DFT results

When the (101̄0) surface of Nb₅Ta₄ (P3̄m1, no. 164) (film thickness 4.0 Å) is calculated with r²SCAN, the mean density of states in a window of roughly ±0.2 eV centred on EF is 1.540 states/eV per atom.
We ran r²SCAN on the neutral point defect V_Ba in Sn₂Ir₂Ba (I4/mmm, no. 139) (25-atom supercell, referenced to the pure elements) and found that its E_f is 3.30 eV.
When a sheet of Sn3Ge2Se10 (C2/m) (1 layer) is calculated with rVV10, the enthalpy of formation is -0.10 eV per atom.
We ran GGA-PBEsol on the point defect Au_Fe in fcc Fe (Fm3̄m, no. 225) (1 out of 27) (remark: doubtful) and found that its mean density of states in a window of roughly ±0.4 eV centred on EF is 1.403 states/eV per atom, its spin polarization around the Fermi energy is 0.37 %, its net spin magnetic moment per cell is 5.907 μB and its maximum site-projected spin moment is 1.405 μB.